At the r2SCAN+U level, perovskite YbCrO3 shows an electrons per atom (filled shells, Yb 5d) of 1.1, a band centre from the valence band top (filled shells, Yb 5d) of -3.98 eV, an electrons per atom (filled shells, Yb 4f) of 13.1, a band centre from the valence band top (filled shells, Yb 4f) of -1.73 eV, an electrons per atom (filled shells, Cr 3d) of 4.1 and a band centre from the valence band top (filled shells, Cr 3d) of -2.40 eV. According to r2SCAN+rVV10, Na2AgHgCl5 (Cmc21) has a mean Bader basin volume (Na) of 9.8 Å³, a mean Bader basin volume (Ag) of 22.3 Å³, a mean Bader basin volume (Hg) of 19.7 Å³ and a mean Bader basin volume (Cl) of 30.9 Å³. At the r2SCAN+rVV10 level, Fr2SiCl6 (Fm-3m) shows a nearest neighbours (Si–Cl) of 2.23 Å and a nearest neighbours (Fr–Cl) of 3.65 Å. At the r²SCAN level, La4NbN5 (I4) shows a volume of 17 Å³/atom. According to r2SCAN+U, NiSbAsO6 (P-31c) has a Neel temperature of 16 K, a mean field temperature of 22 K, a Curie Weiss temperature of -22 K, a magnon bandwidth of 5.8 meV and a fastest magnon speed of 3.8 km/s. At the r²SCAN level, RbPb2IO6 (P2_1/c) shows an electron mass (along b) of 0.62 m_e, an electron mass (at 2° from the normal to the ab plane) of 0.98 m_e and an electron mass (at 2° from a) of 4.6 m_e. At the r2SCAN+U shifted to the HSE06 gap level, CaV4O8 (Cm) shows a refractive index at 589 nm (at 14° from a) of 1.94, a refractive index at 589 nm (along b) of 1.91 and a refractive index at 589 nm (at 28° from c) of 3.10. According to r²SCAN, Sr2Mn3Bi2O2 (I4/mmm) has a largest spin moment within a sphere of 4.13 μB. According to r²SCAN, Ba2Fe2P2N (C2/m) has an electron density of states mass of 1.6 m_e, an effective density of conduction states at 300 K of 5e+19 per cm³, a distance to the next conduction band of its spin of 0.23 eV, a hole mass of 2.2 m_e, a hole density of states mass of 5.0 m_e and an effective density of valence states at 300 K of 2.8e+20 per cm³. At the r2SCAN+rVV10 shifted to the HSE06 gap level, ErYCBr2 (P3m1) shows a refractive index at long wavelengths of 2.59, an electronic permittivity of 6.72, a refractive index at 589 nm of 2.55, a birefringence at long wavelengths of 0.288, a birefringence at 589 nm of 0.060 and an onset of direct absorption at 1 per μm of 1.65 eV. According to r²SCAN, ZrTi5Mn4 (P4/mmm) has a unscreened plasma energy of free electrons of 3.99 eV, a least unscreened plasma energy over polarisations of 2.44 eV, a lowest plasmon of 9.75 eV, a sunlight absorbed by an opaque piece of 41 %, a daylight through a 10 nm film of 22 % and a width of hyperbolic range of 0.00 eV. At the r²SCAN level, La3Au2Ge4 (C2/m) shows a volume of 24 Å³/atom.